formula, case, method, remark, result
CuCl (110) surface, "ligand transfer Cl* + Al(CH3)3 → CH3* + AlCl(CH3)2, which hands CH3 to a top Cu atom (originally bonded to 3 Cl), 1.60 nm² surface cell", r2SCAN+rVV10, "the whole slab distorted, so it may not be the real surface", ZPE correction to the adsorption energy before reaction 0.06 eV
chlorinated monoclinic HfO2(-111) surface at a Cl coverage of 9.2 nm⁻², "ligand transfer Cl* + H(Me2amd) → Me2amd* + HCl (Me2amd = N,N'-dimethylacetamidinate), which hands Me2amd to a top Hf atom (originally bonded to 4 O and 3 Cl), 1.31 nm² surface cell", r2SCAN+rVV10, includes the strain of a crowded layer, ZPE correction to the adsorption energy before reaction 0.04 eV
clean (100) surface of MgO, "ligand transfer O* + TaF5 → O-TaF4* + F*, which hands F to a top Mg atom (originally bonded to 5 O), 1.41 nm² surface cell", r2SCAN+rVV10, -, ZPE correction to the adsorption energy before reaction 0.03 eV; change in zero-point energy from the separated reactants to the product 0.03 eV
(111) surface of germanium with every outermost atom terminated by a single hydrogen atom, "etch step (*Ge)3GeH + CF3(g) → (*Ge)3Ge• + CHF3(g) (CF3• taking H), 1.25 nm² surface cell", r2SCAN+rVV10, -, zero-point energy correction to the adsorption energy prior to reaction 0 eV; ZPE correction to the reaction energy (separated reactants → separated products) 0.15 eV
clean Cu(100), "reaction Ti(NMe2)4 → Ti(NMe2)3* + NMe2* (dissociative adsorption), 1.01 nm² surface cell", r2SCAN+rVV10, -, "ZPE correction to the adsorption energy of the unreacted adsorbed state 0.00 eV; zero-point correction to ΔE_rxn, from the separated reactants to the product -0.02 eV"
hydroxylated anatase TiO2(001) with 4.7×10¹⁴ cm⁻² terminal OH groups, "reaction O-H* + SiH3(NiPr2) → O-SiH3* + HNiPr2 (first ligand exchange), 1.28 nm² surface cell", r2SCAN+rVV10, -, "ZPE correction to the adsorption energy of the unreacted adsorbed state 0.00 eV; ZPE correction to the reaction energy, separated reactants → separated products 0.05 eV"
hydroxylated monoclinic ZrO2(-111) surface bearing 4.5 bridging OH per nm², "reaction O-H* + Ta(NMe2)5 → O-Ta(NMe2)4* + HNMe2 (first ligand exchange), 1.33 nm² supercell", r2SCAN+rVV10, includes a rearrangement of the surface, ZPE correction to the pre-reaction adsorption energy -0.03 eV
β-ZrF4(100), "ligand transfer F* + Zn(CH3)2 → CH3* + ZnF(CH3), which hands CH3 to a top Zr atom (originally bonded to 6 F), 1.54 nm² cell", r2SCAN+rVV10, -, ZPE correction to the adsorption energy before reaction 0.07 eV; ZPE correction to the reaction energy (separated reactants → separated products) -0.02 eV
bare AlN(10-10) slab, "etch step *AlBr + HBr(g) → *AlBr-Br + H (on 1 N), where Br is shared with Al (HBr splitting its H-Br bond; once the site has reacted with 1 HBr), 0.93 nm² surface cell", r2SCAN+rVV10, -, zero-point energy correction to the adsorption energy prior to reaction 0.01 eV
(101) surface of α-cristobalite SiO2 with 4.9 Q³ silanols per nm², "reaction O-Ga(NMe2)2* + NH3 → O-Ga(NH2)(NMe2)* + HNMe2 (co-reactant's ligand exchange; following O-H* + Ga(NMe2)3 → O-Ga(NMe2)2* + HNMe2; the grafted Ga is bonded to one O and one OH of the surface), 1.63 nm² supercell", r2SCAN+rVV10, includes a rearrangement of the surface, ZPE correction to the pre-reaction adsorption energy 0.13 eV
"hydroxylated wurtzite ZnO(10-10), with 3.0 terminal OH, 3.0 bridging OH and 3.0 H2O per nm²", "reaction O-H* + MoO2Cl2 → O-MoO2Cl* + HCl (first ligand exchange), 1.34 nm² supercell", r2SCAN+rVV10, includes a rearrangement of the surface; other bonds change too, ZPE correction to the pre-reaction adsorption energy 0.03 eV
bare Cu2O(111), "reaction WF6 → WF5* + F* (dissociative adsorption), 1.24 nm² supercell", r2SCAN+rVV10, includes a rearrangement of the surface; other bonds change too, ZPE correction to the pre-reaction adsorption energy 0.01 eV
LaF3 (0001) surface, "ligand transfer F* + Al(CH3)2(OCH3) → OCH3* + AlF(CH3)2, which hands OCH3 to a top La atom (originally bonded to 9 F), 1.33 nm² surface cell", r2SCAN+rVV10, -, ZPE correction to the adsorption energy before reaction 0.06 eV
H-terminated InN(0001) apart from the reaction site, "reaction H2O(g) + Cl* → OH* + HCl(g) (exchange with a surface group; the molecule's H atom bonds to the surface group's Cl atom, and the rest of the molecule stays on the surface) at a surface In atom, H on 3 of every 4 surface atoms, including a neighbouring In, 1.30 nm² slab cell", r2SCAN+rVV10, -, "ZPE correction to the adsorption energy of the unreacted adsorbed state 0.10 eV; ZPE correction to the reaction energy, separated reactants → separated products -0.06 eV"
β-Si3N4(0001) surface with 6.0 NH2 groups and 6.0 NH groups per nm², "etch step (*N)2HfF2 + HF(g) → (*N)HfF3 + *NH (HF breaking the Hf-N back bond; once the site has reacted with 1 HF; Hf in place of the reacting Si atom; the site also has a dative bond to *NH; the site also has a dative bond to *NH2), 1.50 nm² surface cell", r2SCAN+rVV10, -, zero-point energy correction to the adsorption energy prior to reaction 0.04 eV
a-InGaZnO4 slab with a surface OH concentration of 6.9 per nm², "reaction OH* + H2S → SH* + H2O (surface group's replacement), 1.16 nm² supercell", r2SCAN+rVV10, one patch of a glass that a learned potential made, ZPE correction to the pre-reaction adsorption energy 0.08 eV
"Si(100)-(2×1), with one Br on each dimer atom", "etch step (*Si)2(*SiBr)SiBr + F(g) → (*Si)2SiBrF + *SiBr• (F• breaking the Si-Si dimer bond), 1.18 nm² cell", r2SCAN+rVV10, -, ZPE correction to the adsorption energy before reaction 0.02 eV
clean (001) facet of m-WO3, "etch step HBr(g) → Br (on 1 W) + H (on 1 O) (HBr splitting its H-Br bond, starting over W and O), 1.08 nm² surface cell", r2SCAN+rVV10, -, ZPE correction to the adsorption energy before reaction 0.03 eV; change in zero-point energy from the separated reactants to the product 0.10 eV
clean GaP(001)-2×4 with mixed dimers, "reaction CBr4(g) → CBr3* + Br* (dissociative adsorption; CBr3 goes to the P atom and Br to the Ga atom) at the two atoms of one dimer (bare Ga and bare P), 2.36 nm² cell", r2SCAN+rVV10, -, "ZPE correction to the adsorption energy of the unreacted adsorbed state 0.00 eV; zero-point correction to ΔE_rxn, from the separated reactants to the product 0.02 eV"
"hydroxylated β-Ga2O3(010), with 5.8 terminal OH and 5.8 bridging OH per nm²", "reaction OH* + HCOOH → O2CH* + H2O (surface group's replacement), 1.37 nm² cell", r2SCAN+rVV10, -, "ZPE correction to the adsorption energy of the unreacted adsorbed state 0.01 eV; ZPE correction to the reaction energy, separated reactants → separated products -0.06 eV"